Calculations on MgGeIn₂O₅ (space group P3m1) with r2SCAN+rVV10 yield a mean electron effective mass of 0.25 m_e.
Calculations on MnFe₂Ga (space group P4/mmm) with PBEsol yield an orbital moment of the most magnetic element of 0.014 μB.
With rev-vdW-DF2, we obtain for TiTa2SnSe8 (space group P2/m) a calculated band gap of 0.00 eV.
Calculations on GaAlO₃ (space group Cmc2₁) with MACE-MPA-0+D3(BJ) (machine-learned potential) yield a formation energy of -2.57 eV/atom.
Calculations on MnPt₃Ni₁₂ (space group P4/mmm) with r2SCAN+rVV10 yield a net magnetic moment of 0.88 μB/atom.
Calculations on hcp Cu (space group P63/mmc) (+3% biaxial strain in the (0001) plane) with sX-LDA yield a density of states within about 0.2 eV of the Fermi level of 0.216 states/eV per atom and a mean Fermi velocity of 14.91 10⁵ m/s.
Calculations on Ti₃NbCoAl₅ (space group P4mm) (-3% [001] uniaxial strain) with PET-OMAD-S (machine-learned potential) yield a volume of 14.8 Å³/atom.
With BLYP, we obtain for YAgAl (space group P-62m) (remark: doubtful: it includes the strain energy of another functional's geometry) an energy relative to the Imm2 structure of 40.56 meV/atom.
Calculations on Mo₄SSe₃Te₄ (space group Cm) (under +1.2% shear between [010] and [100]) with r2SCAN+rVV10 yield a mean distance to the nearest neighbour of 2.565 Å, a shortest distance from Te to its first shell of neighbours of 2.705 Å and a longest distance from Te to its first shell of neighbours of 2.736 Å.
Calculations on Nb3W4Mo (space group I4/mmm) (at 10 GPa) with SOGGA yield a density of states within about 0.4 eV of the Fermi level of 0.485 states/eV per atom.
Calculations on VWMnGe (space group F4̄3m) with SCAN (remark: not the ground state; doubtful) yield a density of states within about 0.2 eV of the Fermi level of 0.752 states/eV per atom and a mean Fermi velocity of 3.397 10⁵ m/s.
With optB88-vdW, we obtain for Ba2CuP2 (space group Cmc21) a density of states within about 0.2 eV of the Fermi level of 0.616 states/eV per atom.